Calculated properties

When the reaction RuCp2 → Ru(C5H5)* + C5H5* (opening one of the surface's Si-Si bonds; RuCp2 = bis(cyclopentadienyl)ruthenium) on Si(100)-(2×1):Cl with one Cl per dimer atom (1.18 nm² of surface per supercell) is calculated with r2SCAN+rVV10, the length of the new Ru-Si bond in the product is 2.47 Å and the length of the new C-Si bond in the product is 1.92 Å.